Simulation summary

Within r2SCAN+rVV10, CaZn₃Sb₃ in P6₃/m is found to have a V/N of 29 Å^3/atom.

Within r²SCAN, diiron silicide in P4/mmm (remark: metallic, and in good metals electrons carry most of the heat) is found to have a bulk-to-shear modulus ratio of 2.02, a longitudinal wave speed c_L of 7.24 km s⁻¹, a shear wave velocity of 3.95 km s⁻¹, a Debye-averaged speed of sound of 4.41 km s⁻¹, a Debye temperature of 597 K and a κ_min of 1.7 W/m-K.